DFT results

| Formula | Space group | Case | Method | Mean transverse strain [%] |
|---|---|---|---|---|
| Mo6CaS8 | R-3 | +0.8% uniaxial strain along [0001] | PBEsol | -0.301 |
| BaCdBiF | P4/nmm | +2% uniaxial strain parallel to [001] | PBE | -0.515 |
| α-silicon nitride | - | -1% uniaxial strain parallel to [1-100] | PBEsol | 0.260 |
| wurtzite lithium bromide | P6_3mc | -4.5% uniaxial strain parallel to [1-100] | PBEsol | 1.715 |
| Hf2ZrTiO8 | I-42m | -1% uniaxial strain parallel to [110] | r2SCAN | 0.546 |
| Sr2FeO3Cl | P4/nmm | +1.5% uniaxial strain along [110] | PBEsol | -0.416 |
| beta-quartz silica | - | -1% uniaxial strain parallel to [0001] | r2SCAN | 0.416 |
| hexagonal erbium disilicide | - | +2% uniaxial strain parallel to [0001] | PBEsol | -0.223 |
| Sn3Si | P-4m2 | +0.8% uniaxial strain parallel to [110] | r2SCAN | -0.258 |
| anatase titanium dioxide | I4_1/amd | -2% uniaxial strain parallel to [110] | PBEsol | 0.878 |
| Cu2FeSSe2 | P3m1 | +2% uniaxial strain parallel to [11-20] | PBEsol | -0.860 |
| Sn3C2Ge | I-4m2 | -0.75% uniaxial strain along [110] | PBE | 0.242 |
| ZrSiC2 | R3m | -0.8% uniaxial strain along [0001] | PBEsol | 0.212 |
| Zr3Si3N8 | R3 | -0.8% uniaxial strain parallel to [0001] | PBE | 0.241 |
| GeSi3 | P3m1 | -1.6% uniaxial strain parallel to [0001] | PBE | 0.228 |
| WMoS4 | R3m | +3% uniaxial strain along [1-100] | PBE+D3(BJ) | -0.625 |
| rutile tin dioxide | - | +3% uniaxial strain parallel to [001] | PBEsol | -1.079 |
| W4SSe7 | P3m1 | +2.4% uniaxial strain parallel to [1-100] | PBE+D3(BJ) | -0.386 |
| InAlN2 | P3m1 | +1.5% uniaxial strain parallel to [0001] | PBEsol | -0.392 |
| MgGeN2 | R-3m | -1.6% uniaxial strain along [0001] | PBE | 0.159 |
| ZrTaNb2N4 | P-6m2 | +1.5% uniaxial strain parallel to [0001] | r2SCAN | -0.281 |
| NiSnAs2 | R3m | +2% uniaxial strain parallel to [11-20] | PBE | -0.771 |
| hexagonal boron nitride | - | +1% uniaxial strain parallel to [1-100] | rev-vdW-DF2 | -0.083 |
| Hf2NbN3 | I4/mmm | -2.4% uniaxial strain parallel to [001] | r2SCAN | 0.397 |
| NaLaTi2O6 | P4/mmm | -0.8% uniaxial strain along [110] | PBEsol | 0.217 |
| Hf3Nb3Al2C4 | P-3m1 | +0.75% uniaxial strain parallel to [0001] | PBE | -0.162 |
| HfNb2V3N6 | P3m1 | +2% uniaxial strain parallel to [11-20] | PBE | -0.442 |
| Hg3SeTe2 | P3m1 | -3.6% uniaxial strain along [0001] | PBEsol | 1.103 |
| ReRh | P4/mmm | +1% uniaxial strain parallel to [110] | PBE | -0.328 |
| Cr3Fe3Sn2 | P-6m2 | -2% uniaxial strain parallel to [0001] | PBE | 0.604 |
| TiVCN | P4/mmm | +1% uniaxial strain parallel to [001] | PBEsol | -0.151 |
| PbFe2ZrO6 | R3 | +1% uniaxial strain parallel to [0001] | PBE | -0.199 |